At the rev-vdW-DF2 level, the band of the Si-H stretch of SiH bonded to three Si (2 modes per cell) at the reacting site before the step Si2H6(g) → SiH3* + SiH3* (at two bonded surface atoms (bare Ge and bare Ge)) on H/Si(110) (H-capped everywhere but the reacting site) (1.3 nm² surface cell) (remark: not checked against measurements) shows an infrared intensity per cell for polarization perpendicular to the surface of 21 km/mol. According to r2SCAN+rVV10, the band of the antisymmetric deformation of CH3 bonded to N (mixed with the antisymmetric deformation of CH3 bonded to C; 4 modes per cell) at the reacting site after the step O-H* + Mo(NtBu)2(NMe2)2 → O-Mo(NtBu)2(NMe2)* + HNMe2 on hydroxylated α-cristobalite SiO$_{2}$(101) (single silanols, 4.9 OH/nm²) (1.6 nm² surface cell) (remark: not checked against measurements; the product may have lower forms) has an infrared intensity per cell for polarization perpendicular to the surface of 8.7 km/mol.